Simulation summary

- α-Al2O3 (R-3c), carbon–zinc defect pair (C_Al–Zn_Al), charge state -1, total spin 1/2, approximate point group C1: DD-PBE0 on HSE06 geometries spin population summed over all Al atoms 0.05 electrons, spin population summed over all C atoms 0.68 electrons, spin population summed over all O atoms 0.27 electrons, spin population summed over all Zn atoms 0.00 electrons